Simulation summary

[HSE06] HfSiO4 (space group I41/amd), Bi on Hf's site, in its lowest form at each charge (remark: not checked against measurements): relaxation volume in charge state 0 = 8.0 Å3
[DD-r²SCAN] 3C-SiC (space group F-43m), N on C's site next to a vacancy of C, in its lowest form at each charge (remark: not checked against measurements): ΔV_rel (q = +1, EF = EV) = -5.0 Å3, V_rel (q = +1, EF = CBM) = -5.3 Å3, (dE_f/dε_∥)_min over orientations, (001) biaxial strain, tension positive, q = +1, EF = E_VBM = -30 meV/%, largest (most positive) strain derivative of the formation energy among defect orientations, (001) biaxial tension, charge state +1, Fermi level at the valence band maximum = 352 meV/%, rate of change of the formation energy with uniaxial-stress tensile strain along [110], q = +1, Fermi energy at the valence band edge, lowest value over orientations = -35 meV/%, formation energy change per unit tensile strain under [110] uniaxial stress, highest value over orientations, q = +1, EF at the valence band maximum = 196 meV/%
[HSE06] α-aluminum(III) oxide (space group R-3c), substitutional P impurity at the O site (P_O), lowest formation energy configuration for each q (remark: not checked against measurements): relaxation volume in charge state 0 = 16.5 Å3
[r²SCAN] titanium disilicide (space group Fddd), He bound to the Si vacancy, nearest neighbors of He: 1 Ti (remark: rough, from a coarse k-mesh): relaxation volume ΔV_rel = 3.1 Å3
[DD-r²SCAN] β-Ga2O3 (space group C2/m), Te on O's site, in its lowest form at each charge (remark: not checked against measurements): ΔV_rel (q = +2, EF = EV) = 18.0 Å3, V_rel (q = +2, EF = CBM) = 32.4 Å3, sensitivity of the defect formation energy to biaxial tensile strain in the (001) plane, charge state +2, electron chemical potential at the VBM = -172 meV/%, linear coefficient of E_f(ε) for uniaxial stress in the [100] direction, ε > 0 in tension, charge state +2, εF at the VBM = -16 meV/%
[RPBE] Cu (space group Fm-3m), Ni on Cu's site next to a vacancy of Cu, in the lowest form on its migration path (remark: a rival form or path lies close; the same calculation in PBEsol missed its lab check): relaxation volume ΔV_rel = -5.4 Å3
[HSE06] elemental silicon, Ni-Al pair (Ni_i–Al_Si), lowest formation energy configuration for each q: relaxation volume in charge state 0 = 11.8 Å3, biaxial strain coefficient of the defect formation energy ((001) plane, tensile positive), lowest value over all orientations, charge state 0 = -105 meV/%, (dE_f/dε_∥)_max over orientations, (001) biaxial strain, tension positive, q = 0 = -64 meV/%, rate of change of the formation energy with uniaxial-stress tensile strain along [110], q = 0, lowest value over orientations = -57 meV/%, highest slope of formation energy vs. tensile strain among defect orientations, uniaxial stress along [110], charge 0 = -2 meV/%
[r²SCAN] magnesium monoxide, O vacancy (V_O), lowest formation energy configuration for each q (remark: not checked against measurements): ΔV_rel (q = +2, EF = EV) = 6.5 Å3, V_rel (q = +2, EF = CBM) = 26.1 Å3, sensitivity of the defect formation energy to biaxial tensile strain in the (001) plane, charge state +2, electron chemical potential at the VBM = -93 meV/%, linear coefficient of E_f(ε) for uniaxial stress in the [110] direction, ε > 0 in tension, charge state +2, εF at the VBM = -44 meV/%